Calculated properties

MoTeO6 [R-3] by r2SCAN -> Mo–O nearest-neighbor distance 1.90 Å, Te–O nearest-neighbor distance 1.91 Å
Y4Ga3Si [Pmm2] by r2SCAN -> Ga–Si nearest-neighbor distance 2.55 Å, shortest Ga–Ga bond length 2.58 Å, Y–Ga nearest-neighbor distance 3.03 Å, Y–Si nearest-neighbor distance 3.03 Å
EuPt4B [P6/mmm] by r2SCAN -> Pt–B nearest-neighbor distance 2.19 Å, shortest Pt–Pt bond length 2.75 Å, Eu–Pt nearest-neighbor distance 3.13 Å
C15H15N5O2 [P-1] by r2SCAN+rVV10 -> H–O nearest-neighbor distance 0.98 Å, H–N nearest-neighbor distance 1.03 Å, C–H nearest-neighbor distance 1.08 Å, C–N nearest-neighbor distance 1.32 Å
K3Sr3GaSb4 [P63mc] by r2SCAN+rVV10 -> Ga–Sb nearest-neighbor distance 2.68 Å, K–Sb nearest-neighbor distance 3.33 Å, Sr–Sb nearest-neighbor distance 3.41 Å
ZrPdZnIn [F-43m] by r2SCAN -> Pd–In nearest-neighbor distance 2.85 Å, Zr–Pd nearest-neighbor distance 2.85 Å, Zr–Zn nearest-neighbor distance 2.85 Å
Ba2RhO3F [P4/nmm] by r2SCAN -> Rh–O nearest-neighbor distance 1.98 Å, Rh–F nearest-neighbor distance 2.60 Å, Ba–O nearest-neighbor distance 2.63 Å
AgBiSe2 [I41/amd] by r2SCAN+rVV10 -> Ag–Se nearest-neighbor distance 2.90 Å, Bi–Se nearest-neighbor distance 2.90 Å
Cs2TlSb2Cl9 [P-3m1] by r2SCAN+rVV10 -> Sb–Cl nearest-neighbor distance 2.51 Å, Cs–Cl nearest-neighbor distance 3.69 Å, Tl–Cl nearest-neighbor distance 3.69 Å
Mg2AlB6 [Pbam] by r2SCAN -> shortest B–B bond length 1.71 Å, Al–B nearest-neighbor distance 2.25 Å, Mg–B nearest-neighbor distance 2.43 Å
Ag2Au8Bi [C2/m] by r2SCAN -> shortest Au–Au bond length 2.76 Å, Ag–Au nearest-neighbor distance 2.87 Å, Au–Bi nearest-neighbor distance 2.96 Å
La4Ni2GaGe4 [C2/m] by r2SCAN -> Ni–Ge nearest-neighbor distance 2.40 Å, Ga–Ge nearest-neighbor distance 2.92 Å, La–Ge nearest-neighbor distance 3.08 Å
NpAm(PO4)2 [P-1] by r2SCAN -> P–O nearest-neighbor distance 1.53 Å, Np–O nearest-neighbor distance 2.42 Å, Am–O nearest-neighbor distance 2.43 Å
NaZn3F7 [C2/c] by r2SCAN -> Zn–F nearest-neighbor distance 1.88 Å, Na–F nearest-neighbor distance 2.38 Å
V6MoGe2 [C2/m] by r2SCAN -> shortest V–V bond length 2.48 Å, V–Ge nearest-neighbor distance 2.61 Å, V–Mo nearest-neighbor distance 2.64 Å
Ca2RhIrO6 [C2/m] by r2SCAN -> Ir–O nearest-neighbor distance 1.95 Å, Rh–O nearest-neighbor distance 2.00 Å, Ca–O nearest-neighbor distance 2.31 Å
NaTl2HgCl5 [Cmc21] by r2SCAN+rVV10 -> Hg–Cl nearest-neighbor distance 2.59 Å, Na–Cl nearest-neighbor distance 2.59 Å, Tl–Cl nearest-neighbor distance 3.07 Å
Cu3Zn2Si [P63/mmc] by r2SCAN -> Cu–Si nearest-neighbor distance 2.35 Å, Cu–Zn nearest-neighbor distance 2.71 Å
AgFe3(SO4)2(OH)6 [R-3m] by r2SCAN+U -> H–O nearest-neighbor distance 0.98 Å, S–O nearest-neighbor distance 1.47 Å, Fe–O nearest-neighbor distance 2.00 Å, Ag–O nearest-neighbor distance 2.70 Å
KRuAsO6 [P312] by r2SCAN -> As–O nearest-neighbor distance 1.85 Å, Ru–O nearest-neighbor distance 1.90 Å, K–O nearest-neighbor distance 2.80 Å
SrAu4Al2 [I4/mmm] by r2SCAN -> shortest Al–Al bond length 2.74 Å, shortest Au–Au bond length 2.79 Å, Sr–Au nearest-neighbor distance 2.96 Å
Mn3Se2S4 [P3m1] by r2SCAN+rVV10 -> Mn–S nearest-neighbor distance 2.34 Å, Mn–Se nearest-neighbor distance 2.46 Å
Sc2Rh5SnB2 [P4/mbm] by r2SCAN -> Rh–B nearest-neighbor distance 2.20 Å, Sc–B nearest-neighbor distance 2.68 Å, Rh–Sn nearest-neighbor distance 2.70 Å
Pt(IO3)4 [P-1] by r2SCAN+rVV10 -> I–O nearest-neighbor distance 1.77 Å, Pt–O nearest-neighbor distance 1.99 Å
Ti3WRh2 [P4/mmm] by r2SCAN -> Ti–Rh nearest-neighbor distance 2.66 Å, Ti–W nearest-neighbor distance 2.69 Å
ScNiPtGa [P-6m2] by r2SCAN -> Ni–Ga nearest-neighbor distance 2.48 Å, Pt–Ga nearest-neighbor distance 2.54 Å, Sc–Ni nearest-neighbor distance 2.75 Å, Sc–Pt nearest-neighbor distance 2.76 Å
ZnGa5Al4 [C2/m] by r2SCAN -> Ga–Al nearest-neighbor distance 2.63 Å, Zn–Al nearest-neighbor distance 2.70 Å
Y3PdGa5 [P-62m] by r2SCAN -> shortest Ga–Ga bond length 2.68 Å, Pd–Ga nearest-neighbor distance 2.71 Å, Y–Pd nearest-neighbor distance 2.88 Å
NaTlSbBr6 [P312] by r2SCAN+rVV10 -> Sb–Br nearest-neighbor distance 2.72 Å, Na–Br nearest-neighbor distance 2.92 Å, Tl–Br nearest-neighbor distance 3.12 Å
Mg2Zr2Ir3 [R-3m] by r2SCAN -> Mg–Ir nearest-neighbor distance 2.69 Å, Zr–Ir nearest-neighbor distance 2.69 Å
Ta2VC3 [C2/m] by r2SCAN -> V–C nearest-neighbor distance 2.17 Å, Ta–C nearest-neighbor distance 2.18 Å
MgCuSi2P4 [I-4] by r2SCAN -> Si–P nearest-neighbor distance 2.25 Å, Cu–P nearest-neighbor distance 2.31 Å, Mg–P nearest-neighbor distance 2.50 Å